DFT results

HSE06 on r2SCAN+rVV10 geometries run on Hf₀.₇₅Zr₀.₂₅O₂:Ge (Pca2₁, Ge on 3.12% of cation sites), stress-free, one quasi-random Hf23Zr8GeO64 cell, lowest unconstrained path found for polarization reversal in 32 formula units (remark: not checked against measurements) finished: ferroelectric switching barrier = 35.8 meV per formula unit
DFT-LDA run on wurtzite GaN with Zn on 4.17% of the cation sites and Ge on 4.17% of the cation sites, stress-free, one quasi-random Ga44Zn2Ge2N48 cell, lowest unconstrained path found for polarization reversal in 48 formula units (remark: not checked against measurements) finished: ferroelectric switching barrier = 120.8 meV per formula unit
DFT (PBEsol) run on polar orthorhombic (Pca21) Hf0.5Zr0.5O2 with Sc on 6.25% of the cation sites and Cl on 3.12% of the anion sites, stress-free, one quasi-random Hf15Zr15Sc2O62Cl2 cell, lowest unconstrained path found for polarization reversal in 32 formula units (remark: not checked against measurements) finished: ferroelectric switching barrier = 41.5 meV per formula unit
DFT-LDA run on polar Pca2₁ HfO₂ with cation-site fractions of 3.12% Sr and 3.12% Mo, stress-free, one quasi-random Hf30SrMoO64 cell, uniform polarization reversal with oxygen crossing the cation planes, through Pbcm (remark: not checked against measurements) finished: ferroelectric switching barrier = 151.2 meV per formula unit, reaction energy of polarization switching, E_final − E_initial, without dopant rearrangement = 0.9 meV per formula unit, Psp (half the switching charge along c) = 67.4 μC cm⁻²
r2SCAN+rVV10 run on Ba-substituted polar orthorhombic Hf₀.₅Zr₀.₅O₂ with Ba on 6.25% of cation sites and 3.12% of the O sites vacant to compensate it, (111) film at -2% biaxial strain, one quasi-random Hf15Zr15Ba2O62 cell, uniform polarization reversal with oxygen crossing the cation planes, through Pbcm (remark: not checked against measurements) finished: ferroelectric switching barrier = 107.2 meV per formula unit, reaction energy of polarization switching, E_final − E_initial, without dopant rearrangement = -5.3 meV per formula unit, Psp (half the switching charge along c) = 57.4 μC cm⁻², out-of-plane Ps = 34.1 μC cm⁻²
r2SCAN+rVV10 run on wurtzite-structure ZnO with 8.33% of its cation sites occupied by Cd, (0001) film at 0% biaxial strain, one quasi-random Zn44Cd4O48 cell, uniform polarization reversal through the layered hexagonal structure (remark: not checked against measurements) finished: ferroelectric switching barrier = 245.5 meV per formula unit, reaction energy of polarization switching, E_final − E_initial, without dopant rearrangement = 0.0 meV per formula unit, Psp (half the switching charge along c) = 83.3 μC cm⁻²
DFT-LDA run on wurtzite AlN with 8.33% Mg and 8.33% Si on the cation sublattice, (0001) film at -3% biaxial strain, one quasi-random Al40Mg4Si4N48 cell, uniform polarization reversal through the layered hexagonal structure (remark: not checked against measurements) finished: ferroelectric switching barrier = 644.5 meV per formula unit, reaction energy of polarization switching, E_final − E_initial, without dopant rearrangement = 1.9 meV per formula unit, Psp (half the switching charge along c) = 151.8 μC cm⁻²
HSE06 on r2SCAN+rVV10 geometries run on polar Pca2₁ HfO₂ with cation-site fractions of 6.25% Y and 6.25% Ta, (001) film at 0% biaxial strain, one quasi-random Hf28Y2Ta2O64 cell, uniform polarization reversal with the polar and spacer layers swapping roles (remark: not checked against measurements) finished: ferroelectric switching barrier = 67.7 meV per formula unit
DFT-LDA run on anion-substituted WZ Zn₀.₆₇Mg₀.₃₃O ([Se] = 4.17% of anions), stress-free, one quasi-random Zn32Mg16O46Se2 cell, uniform polarization reversal through the layered hexagonal structure (remark: not checked against measurements) finished: ferroelectric switching barrier = 82.6 meV per formula unit, reaction energy of polarization switching, E_final − E_initial, without dopant rearrangement = 9.7 meV per formula unit, Psp (half the switching charge along c) = 81.9 μC cm⁻²
HSE06 on r2SCAN+rVV10 geometries run on polar orthorhombic (Pca21) Hf₀.₅Zr₀.₅O₂ with La on 3.12% of the cation sites and F on 1.56% of the anion sites, stress-free, one quasi-random Zr16Hf15LaO63F cell, uniform polarization reversal with oxygen crossing the cation planes, through Pbcm (remark: not checked against measurements) finished: ferroelectric switching barrier = 174.0 meV per formula unit
r2SCAN+rVV10 run on ferroelectric orthorhombic (Pca2_1) HfO₂ with 1.56% uncompensated oxygen vacancies (per O site), (001) film at 0% biaxial strain, Hf32O63 cell, uniform polarization reversal through the tetragonal structure (remark: not checked against measurements) finished: ferroelectric switching barrier = 85.9 meV per formula unit, reaction energy of polarization switching, E_final − E_initial, without dopant rearrangement = 0.0 meV per formula unit, Psp (half the switching charge along c) = 54.6 μC cm⁻²
DFT-LDA run on wurtzite AlN with 16.7% Mg and 16.7% Hf on the cation sublattice, (0001) film at -3% biaxial strain, one quasi-random Al32Mg8Hf8N48 cell, lowest unconstrained path found for polarization reversal in 48 formula units (remark: not checked against measurements) finished: ferroelectric switching barrier = 67.6 meV per formula unit
HSE06 on r2SCAN+rVV10 geometries run on polar orthorhombic (Pca21) HfO2 with In on 6.25% of the cation sites and compensating vacancies on 1.56% of the O sites, (001) film at 0% biaxial strain, one quasi-random Hf30In2O63 cell, lowest unconstrained path found for polarization reversal in 32 formula units (remark: not checked against measurements; the path passes a structure below both polar states) finished: ferroelectric switching barrier = 40.6 meV per formula unit
HSE06 on r2SCAN+rVV10 geometries run on wurtzite AlN with 8.33% Ca and 8.33% Ti on the cation sublattice, (0001) film at +3% biaxial strain, one quasi-random Al40Ca4Ti4N48 cell, uniform polarization reversal through the layered hexagonal structure (remark: not checked against measurements) finished: ferroelectric switching barrier = 173.3 meV per formula unit
r2SCAN meta-GGA run on Al-doped polar orthorhombic ZrO₂ (Pca2₁) with Al on 12.5% of cation sites, compensating vacancies on 3.12% of O sites, and the dopants filling adjacent cation planes normal to b in turn, stress-free, Zr28Al4O62 cell, lowest unconstrained path found for polarization reversal in 32 formula units (remark: not checked against measurements; the polar phase is strongly distorted) finished: ferroelectric switching barrier = 86.0 meV per formula unit
r2SCAN+rVV10 run on wurtzite GaN with 16.7% Mg and 16.7% Si on the cation sublattice, (0001) film at 0% biaxial strain, one quasi-random Ga32Mg8Si8N48 cell, lowest unconstrained path found for polarization reversal in 48 formula units (remark: not checked against measurements) finished: ferroelectric switching barrier = 101.2 meV per formula unit
DFT-LDA run on Nd-substituted polar orthorhombic HfO₂ with Nd on 6.25% of cation sites and 1.56% of the O sites vacant to compensate it, (111) film at -2% biaxial strain, one quasi-random Hf30Nd2O63 cell, lowest unconstrained path found for polarization reversal in 32 formula units (remark: not checked against measurements) finished: ferroelectric switching barrier = 31.9 meV per formula unit
HSE06 on r2SCAN+rVV10 geometries run on wurtzite AlN with 16.7% Ga and 16.7% Gd on the cation sublattice, stress-free, one quasi-random Al32Ga8Gd8N48 cell, uniform polarization reversal through the layered hexagonal structure (remark: not checked against measurements) finished: ferroelectric switching barrier = 288.4 meV per formula unit
DFT (PBEsol) run on wurtzite ZnO with Mn on 25% of the cation sites, stress-free, one quasi-random Zn36Mn12O48 cell, lowest unconstrained path found for polarization reversal in 48 formula units (remark: not checked against measurements; an electronic state is unsure; a structure has almost no gap, so the k-mesh may be too coarse) finished: ferroelectric switching barrier = 55.9 meV per formula unit
DFT-LDA run on Hf₀.₅Zr₀.₅O₂:Sn (Pca2₁, Sn on 6.25% of cation sites), (001) film at +2% biaxial strain, one quasi-random Hf15Zr15Sn2O64 cell, uniform polarization reversal with the polar and spacer layers swapping roles (remark: not checked against measurements) finished: ferroelectric switching barrier = 18.7 meV per formula unit, reaction energy of polarization switching, E_final − E_initial, without dopant rearrangement = 0.0 meV per formula unit, Psp (half the switching charge along c) = 47.7 μC cm⁻²
r2SCAN meta-GGA run on polar orthorhombic (Pca21) Hf0.5Zr0.5O2 with Cr on 12.5% of the cation sites and compensating vacancies on 3.12% of the O sites, stress-free, one quasi-random Hf14Zr14Cr4O62 cell, uniform polarization reversal with the polar and spacer layers swapping roles (remark: not checked against measurements) finished: ferroelectric switching barrier = 25.5 meV per formula unit, reaction energy of polarization switching, E_final − E_initial, without dopant rearrangement = -0.1 meV per formula unit, Psp (half the switching charge along c) = 36.8 μC cm⁻²
r2SCAN meta-GGA run on polar Pca2₁ Hf₀.₅Zr₀.₅O₂ with cation-site fractions of 3.12% Al and 3.12% P, stress-free, one quasi-random Hf15Zr15AlPO64 cell, uniform polarization reversal through the tetragonal structure (remark: not checked against measurements; the tetragonal structure is distorted) finished: ferroelectric switching barrier = 51.7 meV per formula unit, reaction energy of polarization switching, E_final − E_initial, without dopant rearrangement = 16.2 meV per formula unit, Psp (half the switching charge along c) = 42.2 μC cm⁻²
DFT (PBEsol) run on anion-substituted WZ Zn₀.₆₇Mg₀.₃₃O ([S] = 4.17% of anions), stress-free, one quasi-random Zn32Mg16O46S2 cell, lowest unconstrained path found for polarization reversal in 48 formula units (remark: not checked against measurements) finished: ferroelectric switching barrier = 53.6 meV per formula unit
r2SCAN+rVV10 run on wurtzite AlN with 16.7% Zn and 16.7% Ge on the cation sublattice, stress-free, one quasi-random Al32Zn8Ge8N48 cell, lowest unconstrained path found for polarization reversal in 48 formula units (remark: not checked against measurements) finished: ferroelectric switching barrier = 86.9 meV per formula unit
r2SCAN+rVV10 run on wurtzite AlN with 4.17% Be and 4.17% Si on the cation sublattice, stress-free, one quasi-random Al44Be2Si2N48 cell, lowest unconstrained path found for polarization reversal in 48 formula units (remark: not checked against measurements) finished: ferroelectric switching barrier = 88.5 meV per formula unit
DFT (PBEsol) run on polar orthorhombic (Pca21) Hf₀.₅Zr₀.₅O₂ with Y on 3.12% of the cation sites and H on 1.56% of the anion sites, stress-free, one quasi-random Zr16Hf15YO63H cell, uniform polarization reversal with oxygen crossing the cation planes, through Pbcm (remark: not checked against measurements) finished: ferroelectric switching barrier = 147.6 meV per formula unit, reaction energy of polarization switching, E_final − E_initial, without dopant rearrangement = 0.6 meV per formula unit, Psp (half the switching charge along c) = 66.5 μC cm⁻²
r2SCAN meta-GGA run on polar orthorhombic (Pca21) ZrO2 with La on 6.25% of the cation sites and F on 3.12% of the anion sites, stress-free, one quasi-random Zr30La2O62F2 cell, uniform polarization reversal with the polar and spacer layers swapping roles (remark: not checked against measurements) finished: ferroelectric switching barrier = 45.9 meV per formula unit, reaction energy of polarization switching, E_final − E_initial, without dopant rearrangement = 29.7 meV per formula unit, Psp (half the switching charge along c) = 45.8 μC cm⁻²
DFT-LDA run on wurtzite GaN with 8.33% Mg and 8.33% Sn on the cation sublattice, stress-free, one quasi-random Ga40Mg4Sn4N48 cell, lowest unconstrained path found for polarization reversal in 48 formula units (remark: not checked against measurements) finished: ferroelectric switching barrier = 111.3 meV per formula unit
r2SCAN meta-GGA run on HfO₂:Ce (Pca2₁, Ce on 12.5% of cation sites), (111) film at 0% biaxial strain, one quasi-random Hf28Ce4O64 cell, uniform polarization reversal through the tetragonal structure (remark: not checked against measurements) finished: ferroelectric switching barrier = 62.0 meV per formula unit, reaction energy of polarization switching, E_final − E_initial, without dopant rearrangement = 3.5 meV per formula unit, Psp (half the switching charge along c) = 46.8 μC cm⁻²
DFT-LDA run on ZrO₂:Ce (Pca2₁, Ce on 12.5% of cation sites), (001) film at +2% biaxial strain, one quasi-random Zr28Ce4O64 cell, uniform polarization reversal with oxygen crossing the cation planes, through Pbcm (remark: not checked against measurements) finished: ferroelectric switching barrier = 128.8 meV per formula unit, reaction energy of polarization switching, E_final − E_initial, without dopant rearrangement = -0.3 meV per formula unit, Psp (half the switching charge along c) = 71.7 μC cm⁻²
DFT (PBEsol) run on polar orthorhombic (Pca21) HfO2 with Tb on 12.5% of the cation sites and compensating vacancies on 3.12% of the O sites, stress-free, one quasi-random Hf28Tb4O62 cell, uniform polarization reversal with the polar and spacer layers swapping roles (remark: not checked against measurements) finished: ferroelectric switching barrier = 47.3 meV per formula unit, reaction energy of polarization switching, E_final − E_initial, without dopant rearrangement = 42.7 meV per formula unit, Psp (half the switching charge along c) = 42.4 μC cm⁻²
DFT-LDA run on polar orthorhombic ZrO₂ doped with 3.12% Sr (cation-site basis) with both compensating (1.56%) and uncompensated (3.12%) vacancies on the O sites, stress-free, one quasi-random Zr31SrO61 cell, uniform polarization reversal with the polar and spacer layers swapping roles (remark: not checked against measurements) finished: ferroelectric switching barrier = 36.8 meV per formula unit, reaction energy of polarization switching, E_final − E_initial, without dopant rearrangement = 28.8 meV per formula unit, Psp (half the switching charge along c) = 49.1 μC cm⁻²